Computed values

Crystal, Space group, System, Method, D(E) averaged from about 0.4 eV below to about 0.4 eV above EF [states/eV per atom]
ScPdIn₂, C2/m, "Pb-for-In substitution (12-fold site), 1 of 16 replaced", r²SCAN+rVV10, 0.528
PtTa2Se6, -, "W substituting for Ta in a sheet, 1 in 6", PBEsol, 0.200
Co₂AlSi₂, P3̄m1, "Mg-for-Si substitution, doped with 16.7% magnesium", PBEsol, 0.543
Ti₃PtO, I4/mcm, "Zr-for-Ti substitution (15-fold site), doped with 16.7% zirconium", r²SCAN, 0.931